First-principles data

4H-SiC, complex formed by a Si antisite on the C site and a Mg substitutional on Si, 4H polytype, charge -1, spin 1/2, on the quasi-cubic site of C and the quasi-cubic site of Si, about C3v symmetry, nucleus: Si with 4 C at 1.90 to 1.91 Å, 3.26 Å from the atom with the most spin by PBEsol on HSE06 geometries → spin density integrated over the atom's Voronoi cell 0.006 electrons
HfO2 (space group Pca21), Al on Hf's site next to interstitial H, charge +1, spin 1/2, about C1 symmetry, nucleus: Hf with 7 O at 2.08 to 2.28 Å, 3.46 Å from the atom with the most spin by r²SCAN on HSE06 geometries (remark: a lower, rearranged state exists; the electron may be partly the host's own) → spin density integrated over the atom's Voronoi cell -0.004 electrons